Calculated properties

CoAg in R-3m by LDA => total magnetic moment per atom 0.83 μ_B/atom
Ag1 Au1 Pd8 in P2/m by PET-OMat-S (machine-learned potential) => E_form -0.03 eV per atom
Ag2 Se3 Sn1 in Cmc2₁ by r2SCAN (remark: doubtful: it includes the strain energy of another functional's geometry) => E_form -0.27 eV per atom
Ni1 Pt1 Si4 Zr2 in Cmc2₁, (001) plane strained biaxially by +2.25% by r2SCAN => maximum distance from Si to its first-shell neighbors 3.094 angstrom, strain perpendicular to the (001) plane -1.950 %
La1 O8 Ta2 Y1 in I4̄ by HSE06 => calculated bandgap 6.15 eV
europium dicarbide in C2/c by HSE06 => E_form -0.06 eV per atom; vs measured: EuC2 (phase not stated): formation enthalpy -15 kcal/mol (298 K)
AlSiO3 in P-31m by SevenNet-l3i5+D3(BJ) (machine-learned potential) => bulk modulus K 116 GPa
Al1 In2 N3 in Cm by MACE-MPA-0 (machine-learned potential) => mean atomic volume 14.1 Å3/atom
N2 Pb3 Sc8 Sn1 in Amm2 by r2SCAN+SOC (remark: doubtful: it includes the strain energy of another functional's geometry) => E_form -1.11 eV per atom
Co3 Fe1 Ni1 in Pmm2 by PBEsol (remark: not the ground state; doubtful: the cells may be in different spin or electronic states, so their differences needn't come from the stated change) => total magnetic moment per atom 0.50 μ_B/atom
Ge1 S5 Sr4 in I4/m by PET-MAD-S 1.6 (machine-learned potential) => E_form -2.01 eV per atom
orthorhombic CaVO₃ by OFR2 => E_form -2.89 eV per atom
ordered PbS₀.₂₅Se₀.₅Te₀.₂₅ in R3m by r2SCAN-L (remark: doubtful) => harmonic average of the effective mass of holes over crystal directions 0.164 m_0
TaCoSi in Pnma by r2SCAN => mean atomic volume 13.1 Å3/atom
Fe3 Ge2 Tl1 in P6/mmm by rMS-RPBEl (remark: not the ground state) => total magnetic moment per atom 0.86 μ_B/atom
Ge1 In1 Sb1 in R3m by r2SCAN => E_form 0.13 eV per atom